Simulation summary

| Crystal | Symmetry | Case | Method | Remark | Result |
|---|---|---|---|---|---|
| BaLu2O4 | Pnma, orthorhombic | hydrogen interstitial | HSE | - | charge-state transition level (+1/-1) referenced to the VBM 3.68 eV; charge-state transition level (+1/-1) under the CBM 1.04 eV |
| Sr6SeS5 | C2/m, monoclinic | chlorine atom occupying a sulfur lattice site, on the 4g position, fractional coordinates 0, 0.33, 0 | r2SCAN+rVV10 with HSE06 band edges | - | charge-state transition level (+1/0) referenced to the VBM 3.30 eV; charge-state transition level (+1/0) under the CBM 0.05 eV |
| rutile SnO2 | P42/mnm | Ta on Sn's site next to a vacancy of Sn | r²SCAN | Ta_Sn–v_Sn(+1) can rearrange into a lower defect; the host may rearrange around Ta_Sn–v_Sn(+1); the host may rearrange around Ta_Sn–v_Sn(0); Ta_Sn–v_Sn can rearrange into a lower defect | charge-state transition level (+1/0) referenced to the VBM 0.40 eV |
| Ba2SrSeO6 | Fm-3m | interstitial O | HSE | - | charge-state transition level (0/-2) referenced to the VBM 3.60 eV; charge-state transition level (0/-2) under the CBM 0.97 eV |
| YZnPO | R-3m, rhombohedral | lithium atom occupying a zinc lattice site | r2SCAN with HSE06 band edges | - | charge-state transition level (0/-1) referenced to the VBM 0.02 eV; charge-state transition level (0/-1) under the CBM 2.02 eV |
| CaCuN | P4_2/mmc, tetragonal | copper self-interstitial | DD-RSH-CAM | - | charge-state transition level (+1/0) referenced to the VBM 1.88 eV; charge-state transition level (+1/0) under the CBM 0.01 eV |
| K2GeF6 | P-3m1 | O on F's site | HSE | - | charge-state transition level (+2/+1) referenced to the VBM 0.84 eV; charge-state transition level (+2/+1) under the CBM 7.90 eV; charge-state transition level (+1/0) referenced to the VBM 1.96 eV; charge-state transition level (+1/0) under the CBM 6.78 eV; charge-state transition level (0/-1) referenced to the VBM 4.83 eV; charge-state transition level (0/-1) under the CBM 3.91 eV |
| ferroelectric lithium tantalate | R3c, rhombohedral | nitrogen interstitial | r2SCAN with HSE06 band edges | - | charge-state transition level (-1/-3) referenced to the VBM 4.05 eV; charge-state transition level (-1/-3) under the CBM 1.33 eV |
| BaSr2O3 | Immm, orthorhombic | lanthanum atom occupying a barium lattice site | HSE | - | charge-state transition level (+1/0) referenced to the VBM 3.92 eV; charge-state transition level (+1/0) under the CBM 0.00 eV |
| 2H-tungsten disulfide | P6_3/mmc, hexagonal | zinc interstitial | DD-RSH-CAM | further charges may be stable | charge-state transition level (+2/+1) referenced to the VBM 0.63 eV; charge-state transition level (+2/+1) under the CBM 0.98 eV; charge-state transition level (+1/0) referenced to the VBM 1.01 eV; charge-state transition level (+1/0) under the CBM 0.61 eV |
| chalcopyrite MgSnAs2 | - | samarium atom occupying a magnesium lattice site | r2SCAN+rVV10 with HSE06 band edges | 4f levels left out | charge-state transition level (+1/0) referenced to the VBM 1.28 eV; charge-state transition level (+1/0) under the CBM 0.01 eV |
| Ge3O4 | P4_2/mbc, tetragonal | nitrogen atom occupying an oxygen lattice site, 8h site at (0.1, 0.62, 0) | r2SCAN with HSE06 band edges | further charges may be stable | charge-state transition level (0/-1) referenced to the VBM 0.88 eV; charge-state transition level (0/-1) under the CBM 2.30 eV |
| YCuOSe | P4/nmm, tetragonal | antisite oxygen on the selenium sublattice | HSE | - | charge-state transition level (0/-2) referenced to the VBM 1.59 eV; charge-state transition level (0/-2) under the CBM 0.84 eV |
| Cu2InGaS4 | I-4, tetragonal | antisite copper on the indium sublattice | HSE | - | charge-state transition level (0/-1) referenced to the VBM 0.28 eV; charge-state transition level (0/-1) under the CBM 1.39 eV; charge-state transition level (-1/-2) referenced to the VBM 1.03 eV; charge-state transition level (-1/-2) under the CBM 0.65 eV |
| monoclinic hafnium oxide | - | strontium–sulfur complex (Sr_Hf–S_O) | PBE0 | S_O–Sr_Hf(+4) may not be converged | charge-state transition level (+4/+2) referenced to the VBM 1.98 eV |
| baddeleyite (zirconia) | - | silicon–nitrogen complex (Si_Zr–N_O) | r²SCAN | N_O–Si_Zr(+5) can rearrange into a lower defect; N_O–Si_Zr(+5) may not be converged; N_O–Si_Zr(+4) has rearranged away from the named sites | charge-state transition level (+5/+4) referenced to the VBM 0.27 eV |